Formula; Space group; Case; Theory; Remark; Energy of substitution [eV]
C14 Laves phase Na2Ba; -; indium-on-sodium substitution (site 1 of 2), sublattice concentration 1/24; optB88-vdW; doubtful: it includes the strain energy of another functional's geometry; -0.65
diindium tritelluride; P1, No. 1; tin-on-indium substitution (4-fold site), sublattice concentration 1/14; r2SCAN+D3(BJ); -; 0.69
Mg3Nb6O11; P-3m1, No. 164; strontium-on-magnesium substitution (4-fold site), sublattice concentration 1/6; r2SCAN+SOC; doubtful: it includes the strain energy of another functional's geometry; 0.52
Ti6Pb2O; P-3m1; Bi substituting for Pb, 1 in 6; SevenNet-l3i5 (machine-learned potential); -; -0.01
Au4In3Sb; I4/mmm, No. 139; aluminum-on-indium substitution (site 1 of 2), sublattice concentration 1/12; DFT-PBEsol; -; -0.14
discandium carbide; P-3m1, No. 164; magnesium-on-scandium substitution, sublattice concentration 1/18; hybrid DFT (HSE06); -; 1.04
Ra2PbTeO6; Fm-3m, No. 225; indium-on-lead substitution, sublattice concentration 1/4; r2SCAN+rVV10; doubtful; 0.21
Ba3NiO4; R-3c, No. 167; cesium-on-barium substitution, sublattice concentration 1/12; DFT (r2SCAN); -; 3.36
Zr3TiTe8; -; bismuth-on-tellurium substitution (next to 1 Ti and 2 Zr) in a sheet, sublattice concentration 1/24; DFT (r2SCAN); doubtful; 1.75
powellite (calcium molybdate); -; titanium-on-molybdenum substitution, sublattice concentration 1/8; hybrid DFT (HSE06); doubtful: it includes the strain energy of another functional's geometry; 2.65
ZrSn3S6Se2; P3m1, No. 156; antimony-on-selenium substitution (next to 3 Zr), sublattice concentration 1/6; GAM; doubtful: it includes the strain energy of another functional's geometry; 2.22
NbIr; Pmma, No. 51; gallium-on-iridium substitution (site 1 of 2), sublattice concentration 1/12; DFT-PBEsol; -; 0.42
full-Heusler MnCo2Al; -; iridium-on-cobalt substitution, sublattice concentration 1/16; DFT (r2SCAN); doubtful: it includes the strain energy of another functional's geometry; -0.84
K2TaSnO6; Fm-3m; Ge substituting for Sn, 1 in 4; DFT-PBEsol; -; 0.52
famatinite-type Cu3AsSe4; -; cobalt-on-arsenic substitution, sublattice concentration 1/4; MACE-MPA-0 (machine-learned potential); -; 0.07
CuGaW2O8; C2/c, No. 15; tin-on-gallium substitution, sublattice concentration 1/4; DFT (r2SCAN); -; 2.02